DFT results

ilmenite CoTiO₃ | B3LYP | highest zone-center phonon frequency with LO-TO splitting 756 1/cm
pyrochlore La₂Hf₂O₇ | PBE | highest zone-center phonon frequency with LO-TO splitting 728 1/cm
Ca12Al14O33 (I-4) | PBEsol | highest zone-center phonon frequency with LO-TO splitting 912 1/cm
Ag₂WO₄ (Pnn2) | BLYP | highest zone-center phonon frequency with LO-TO splitting 850 1/cm
Ta2AlC MAX phase (P63/mmc) | PBE (remark: the same as without the splitting, since it is a metal in PBE) | highest zone-center phonon frequency with LO-TO splitting 660 1/cm
CuAs2O4 (P42/mbc) | PBE+D3 | highest zone-center phonon frequency with LO-TO splitting 741 1/cm
monoclinic KLuW₂O₈ | HSE06 | highest zone-center phonon frequency with LO-TO splitting 967 1/cm
BiMnO₃ (C2/c) | vdW-DF3-opt2 (remark: the same as without the splitting, since it is a metal in vdW-DF3-opt2) | highest zone-center phonon frequency with LO-TO splitting 523 1/cm
Si | PBE+D3 | highest zone-center phonon frequency with LO-TO splitting 517 1/cm; vs lab value: zone-centre LO phonon 64.35 meV
MAX-phase V₂GeC | revPBE (remark: the same as without the splitting, since it is a metal in revPBE) | highest zone-center phonon frequency with LO-TO splitting 664 1/cm
tarapacaite (K₂CrO₄) | HSEsol | highest zone-center phonon frequency with LO-TO splitting 1034 1/cm
delafossite CuFeO2 (R-3m) | rVV10 (remark: the same as without the splitting, since it is a metal in rVV10) | highest zone-center phonon frequency with LO-TO splitting 648 1/cm